ωB97M-V//ωB97X-D3(BJ) predicts that the gas-phase ion-pair dissociation e⁻ + AlHBr2 → AlHBr⁺ + Br⁻ + e⁻ (remark: not checked against measurements) has a 0 K thermochemical threshold energy of 8.29 eV.
CCSD(T)//ωB97X-D3(BJ) gives dissociative electron capture by C(OH) to form C + OH⁻ in the gas phase (remark: not checked against measurements) a 0 K thermochemical threshold energy of 3.66 eV.
B2GP-PLYP-D3(BJ)//ωB97X-D3(BJ) predicts that the gas-phase ion-pair formation e⁻ + SnH3(OH) → SnH3⁺ + OH⁻ + e⁻ (remark: not checked against measurements) has a 0 K thermochemical threshold energy of 9.66 eV.
r²SCAN-D4//ωB97X-D3(BJ) predicts that the gas-phase ion-pair formation e⁻ + GaMe2(NHMe) → GaMe2⁻ + NHMe⁺ (rearranged) + e⁻ (remark: not checked against measurements) has a 0 K thermochemical threshold energy of 8.75 eV.
ωB97M-V//ωB97X-D3(BJ) predicts that the gas-phase ion-pair formation e⁻ + Si(OMe)3(OAc) → Si(OMe)2(OAc)⁺ + OCH3⁻ + e⁻ (remark: not checked against measurements) has a 0 K thermochemical threshold energy of 8.97 eV.
CCSD(T)//ωB97X-D3(BJ) predicts that the ZrCl3⁺ + SiH3O + 2e⁻ channel in electron ionization of gas-phase ZrCl3(OSiH3) (remark: not checked against measurements) has a 0 K thermochemical threshold energy of 13.71 eV.
B2GP-PLYP-D3(BJ)//ωB97X-D3(BJ) predicts that the gas-phase dissociative ionization e⁻ + InMe(NHtBu) → In(NHtBu) + CH3⁺ + 2 e⁻ (remark: not checked against measurements) has a 0 K thermochemical threshold energy of 10.45 eV.
r²SCAN-D4//ωB97X-D3(BJ) predicts that dissociative electron ionisation of an isolated Si(SiH3)Cl molecule giving neutral Si(SiH3), Cl⁺ and 2 outgoing electrons (remark: not checked against measurements) has a 0 K thermochemical threshold energy of 17.31 eV.
PBE0-D3(BJ)//ωB97X-D3(BJ) gives the gas-phase dissociative electron attachment e⁻ + CuCp(PH3) → CuCp⁻ + PH3 (remark: not checked against measurements; a structure keeps a stray imaginary mode) a 0 K thermochemical threshold energy of 0.96 eV.
ωB97M-V//ωB97X-D3(BJ) gives the gas-phase dissociative ionization e⁻ + BMeF → BF + CH3⁺ + 2 e⁻ (remark: not checked against measurements) a 0 K thermochemical threshold energy of 11.78 eV.
PBE0-D3(BJ)//ωB97X-D3(BJ) predicts that the gas-phase ion-pair formation e⁻ + SnMe2I → SnMeI⁺ + CH3⁻ + e⁻ (remark: not checked against measurements) has a 0 K thermochemical threshold energy of 9.64 eV.
r²SCAN-D4//ωB97X-D3(BJ) predicts that the gas-phase dissociative ionization e⁻ + WCl2Br3 → WClBr3 + Cl⁺ + 2 e⁻ (remark: not checked against measurements) has a 0 K thermochemical threshold energy of 15.86 eV.
r²SCAN-D4//ωB97X-D3(BJ) predicts that dissociative electron ionisation of an isolated ZrF3(NH2) molecule giving neutral ZrF2(NH2), F⁺ and 2 outgoing electrons (remark: not checked against measurements) has a 0 K thermochemical threshold energy of 24.16 eV.
PBE0-D3(BJ)//ωB97X-D3(BJ) gives the gas-phase ion-pair formation e⁻ + C6F12O → (CF3)2CFCO⁺ + C2F5⁻ + e⁻ (parent molecule: perfluoro(2-methyl-3-pentanone)) (remark: not checked against measurements) a 0 K thermochemical threshold energy of 10.00 eV.
B2GP-PLYP-D3(BJ)//ωB97X-D3(BJ) gives the gas-phase ion-pair formation e⁻ + HfCp2Me2 → HfCp2Me⁺ + CH3⁻ + e⁻ (remark: not checked against measurements) a 0 K thermochemical threshold energy of 8.52 eV.
B2GP-PLYP-D3(BJ)//ωB97X-D3(BJ) predicts that Cl-atom loss on electron ionization of gaseous ICl2 (products: ICl⁺ + Cl + 2 e⁻) (remark: not checked against measurements) has a 0 K thermochemical threshold energy of 10.77 eV.
ωB97M-V//ωB97X-D3(BJ) gives the gas-phase dissociative electron attachment e⁻ + In(NCO)3 → In(NCO)2⁻ + NCO (remark: not checked against measurements) a 0 K thermochemical threshold energy of -0.02 eV.
CCSD(T)//ωB97X-D3(BJ) predicts that the gas-phase dissociative ionization e⁻ + ZnEt(NMe2) → ZnEt + NMe2⁺ + 2 e⁻ (remark: not checked against measurements; a ground state's spin is unsure; the ion is taken intact, though it has a lower isomer) has a 0 K thermochemical threshold energy of 12.07 eV.
PBE0-D3(BJ)//ωB97X-D3(BJ) gives the gas-phase dissociative electron attachment e⁻ + TaF4(OiPr) → TaF3(OiPr) + F⁻ (remark: not checked against measurements) a 0 K thermochemical threshold energy of 2.72 eV.
ωB97M-V//ωB97X-D3(BJ) gives the gas-phase ion-pair formation e⁻ + SnMe3(SiH3) → SnMe2(SiH3)⁺ + CH3⁻ + e⁻ (remark: not checked against measurements) a 0 K thermochemical threshold energy of 9.26 eV.
PBE0-D3(BJ)//ωB97X-D3(BJ) predicts that AlCl3⁻ formation through loss of neutral C2H4 in DEA to gaseous AlCl3(C2H4) (remark: not checked against measurements) has a 0 K thermochemical threshold energy of -0.84 eV.
CCSD(T)//ωB97X-D3(BJ) predicts that the gas-phase ion-pair formation e⁻ + SeCl(NCO) → SeCl⁺ + NCO⁻ + e⁻ (remark: not checked against measurements) has a 0 K thermochemical threshold energy of 8.24 eV.
ωB97M-V//ωB97X-D3(BJ) predicts that CF2⁻ formation through loss of neutral CH2F in DEA to gaseous CH2FCF2 (parent molecule: 1,1,2-trifluoroethyl radical) (remark: not checked against measurements) has a 0 K thermochemical threshold energy of 2.19 eV.
PBE0-D3(BJ)//ωB97X-D3(BJ) gives the process e⁻ + Zn(OH)2 → Zn(OH) + OH⁻ (dissociative attachment, gas phase) (remark: not checked against measurements) a 0 K thermochemical threshold energy of 2.47 eV.